Al (space group Fm-3m) (in shear on (111) along [11-2], other stresses relaxed) was studied in DFT (r2SCAN) (remark: past the first instability in r2SCAN), where its distance between the Al-Al neighbours that the load stretches most (at 17.5% shear strain) equals 3.105 Å, its distance between the Al-Al neighbours that the load stretches most (at 19% shear strain) equals 3.133 Å, its distance between the Al-Al neighbours that the load stretches most (at 21% shear strain) equals 3.172 Å and its distance between the Al-Al neighbours that the load stretches most (at 24.5% shear strain) equals 3.238 Å.